Simulation summary

According to B3LYP-D4/C-PCM with no outer waters, aqueous [Co(C6H12NO4)(H2O)2]⁺ (distorted octahedral, quartet, ligand bound by 2 alcohol OH, 1 amine N and 1 carboxyl O, protonated at coordinated alcohol O ×2; ligand, in any protonation state: bicinate) has a highest ν_harm of 3832 cm⁻¹.

According to B3LYP-D4/C-PCM with no outer waters, the triply charged cation [Cr(C2H8N2)2(H2O)2]³⁺ in water (octahedral, quartet, ligand bound by 4 amine N; ligand, in any protonation state: ethylenediamine) has a highest ν_harm of 3795 cm⁻¹.

According to B3LYP-D4/C-PCM with no outer waters, aqueous [Co(C3H2O4)2(H2O)2]⁻ (octahedral, singlet, ligand bound by 4 carboxyl O; ligand, in any protonation state: malonate) has a highest ν_harm of 3793 cm⁻¹.

At the B3LYP-D4/C-PCM with no outer waters level, the triply charged cation [Ir(C3H4N2)(H2O)5]³⁺ in water (octahedral, singlet, ligand bound by 1 ring N, protonated at ring N; ligand, in any protonation state: imidazole) shows a highest ν_harm of 3768 cm⁻¹.